Simulation summary

CsAu3Te2 (space group P-3m1, No. 164) by hybrid DFT (HSE06) -> computed lowest direct bandgap 3.04 eV
KLaTe2 (space group R-3m, No. 166) by DFT (r2SCAN) -> calculated density 4.58 g/cc, signed distance to the hull of all other phases (positive above) -110 meV atom⁻¹, cohesive energy 4.10 eV/atom
dilithium metasilicate (space group Cmc21, No. 36), wavelength: 1064 by crystal optics for second-harmonic generation (r²SCAN's bands, shifted to HSE06's gap) -> Poynting-vector walk-off ρ (optimal PM direction, λ = 1064 nm) 0.7 deg, refractive-index anisotropy at 1064 nm 0.021, shortest wavelength generated by phase-matched frequency doubling 384 nm
TaCuZn (space group Imma, No. 74) by DFT-PBE -> net spin moment 0.1 μB/atom
Zr3Ni20P6 (space group Fm-3m, No. 225) by r²SCAN, from the Fermi surface -> direction-averaged plasma frequency 1.69 eV
AgBiO2 (space group R-3m, No. 166) by DFT (r2SCAN) -> ε_inf 5.99, lowest optical phonon frequency 5 cm-1, highest Γ-point phonon frequency including LO–TO splitting 582 cm-1
Cu2Ga2Te3S (space group Pc, No. 7) by hybrid DFT (HSE06) -> computed band gap 1.6 eV
CaCd(SeCN)4 (space group P-1, No. 2), gap: own, wavelength: 589, thickness: 500 by DFT (r2SCAN) -> computed energy of the absorption threshold above the fundamental gap 0.16 eV, computed EP at the smallest direct gap 0.12 eV, difference in optical absorption threshold between polarizations 0.07 eV, α(589 nm) 0.00 per μm, theoretical maximum solar cell efficiency for a film 500 nm thick 1.6 %, refractive index n (λ = 589 nm) 2.10
tetragonal thallium indium telluride (space group I4/mcm, No. 140) by DFT (r2SCAN) -> highest zone-centre vibrational wavenumber excluding the longitudinal-optical (LO) shift 186 cm-1, lowest optical phonon frequency 15 cm-1, Tl vibrational wavenumber (in phase with its own images) 30 cm-1
LuPd2Au (space group P4/mmm, No. 123) by DFT (r2SCAN) -> electrical resistivity due to phonon scattering at 300 K in the direction of highest conductivity, calculated with r²SCAN 6.98 μΩ-cm, resistivity anisotropy ρ_max/ρ_min (r2SCAN) 1.75, ρph(77 K) from Ziman's formula with r2SCAN 1.89 μΩ-cm, r2SCAN phonon-limited TCR at 300 K 0.348 % per K, electron mean free time in the Drude model at 300 K 48.8 fs, plasma energy ħω_p (r2SCAN) 3.21 eV
SnSbTe2 (space group R-3m, No. 166) by DFT (r2SCAN) -> formation enthalpy -0.1 eV/atom
RaSr3 (space group Pm-3m, No. 221) by linear response in r²SCAN -> electron-phonon coupling constant λ (r2SCAN) 0.13